DFT results

Q: What does r²SCAN give for the point defect Al_Zn (site 1 of 4) in Ti3NbZn8 in P3m1 (1 in 24)?
A: The electronic density of states near the Fermi level (within about 0.4 eV) is 0.526 states/eV per atom, the electron spin polarization in an energy window around EF is -22.92 %, the total spin moment ms of the cell is 12.62 μ_B and the maximum local spin moment is 1.228 μ_B.

Task: estimate the r²SCAN result for a neutral Zr vacancy in Zr3Co2Cu3 in P31m (24-atom cell).
Answer: electronic density of states near the Fermi level (within about 0.4 eV) 0.732 states/eV per atom

Q: What does GGA-PBEsol give for Sc6SnPbS in P3m1?
A: The electronic density of states near the Fermi level (within about 0.4 eV) is 1.100 states/eV per atom and the Sc6Sn2S–Sc6Pb2S mixing energy (P-3m1 endmembers as reference) is 0.673 meV atom⁻¹.

Task: estimate the HSE result for SnGeTe3 in Ima2 (remark: doubtful: the cell isn't fully relaxed).
Answer: electronic density of states near the Fermi level (within about 0.4 eV) 0.201 states/eV per atom